1. Ca2PtGa7 (P-4m2): r²SCAN states at the Fermi level 0.29 per eV per atom
2. Ni5Pt7 (Pmm2): r²SCAN plasma frequency 5.29 eV, rms Fermi velocity 4.98 ×10⁵ m/s, resistivity times mean free path 10.5 ×10⁻¹⁶ Ω m², lowest plasma frequency 3.89 eV, highest plasma frequency 6.80 eV, resistivity times mean free path along best axis 6.35 ×10⁻¹⁶ Ω m²
3. Pd2SnSi (P21/m): r²SCAN interband ε2 (3 eV) 14, interband ε2 (5 eV) 7.4
4. layered LiRhO2: r²SCAN elastic constant (C11) 274 GPa, elastic constant (C12) 122 GPa, elastic constant (C13) 75.2 GPa, elastic constant (C33) 172 GPa, elastic constant (C44) 40.5 GPa, elastic constant (C14) -11.6 GPa